Simulation summary

Formula, Theory, Remark, W_sep [J/m^2]
NdS(100)/LaYO3(100), r²SCAN+rVV10, this method failed a lab check: work of separation, 0.976
Fm-3m Rh(110) on P-43m Cu3VS4(110), r²SCAN+rVV10, this method failed a lab check: work of separation, 2.49